First-principles data

Na₂UPo₃ (C2/m) was studied in r2SCAN+rVV10, where its calculated band gap equals 0.0 eV.
Within r2SCAN+U shifted to the HSE06 gap, Rb₂FeF₅ (Pnma) is found to have a static refractive index n(0) of 1.50, an ε_inf of 2.25, a n(589 nm) of 1.51, an optical anisotropy Δn in the long-wavelength limit of 0.004, a birefringence Δn at 589 nm of 0.005 and an Abbe's number of 55.
Within r²SCAN, BaAuAl (P4/nmm) is found to have a number of 5p electrons per barium atom in filled states of 6.0, a band center ε_5p − E_F of occupied Ba states of -14.08 eV, a number of 5d electrons per gold atom in filled states of 9.6, a band center ε_5d − E_F of occupied Au states of -5.11 eV, a number of 3p electrons per aluminum atom in filled states of 2.5 and a band center ε_3p − E_F of occupied Al states of -3.06 eV.
YIn₂Sn (P4/mmm) was studied in r²SCAN, where its average Bader volume of Y equals 17.2 Å^3, its average Bader volume of In equals 26.5 Å^3 and its average Bader volume of Sn equals 30.0 Å^3.
Within r²SCAN, Ti₄AlC₂Sb (P-6m2) is found to have a reflectance dip wavelength of 460 nm and a reflectance at the dip of 38 %.
YPd₃ (I4/mmm) was studied in r²SCAN, where its density of states at the Fermi level equals 0.43 per eV per atom.
Within r2SCAN+rVV10, C₁₁H₁₄Cl₂O (P2₁) is found to have a bulk elastic modulus of 11 GPa.
YPuBr₆ (C2) was studied in HSE, where its calculated direct band gap equals 3.52 eV.